- B1 ZrN, +3.6% equibiaxial strain in (001), other strain components zero: DFT-PBEsol avg. NN distance r_NN 2.276 Å, smallest first-neighbour distance of nitrogen 2.276 Å, distance from nitrogen to the furthest atom in its first coordination sphere 2.358 Å
- ZrMoGe2 (R-3m), on the lattice of ZrTaGe2: DFT-PBEsol avg. NN distance r_NN 2.614 Å, ⟨d⟩ from the Mo site to its 6 NNs 2.578 Å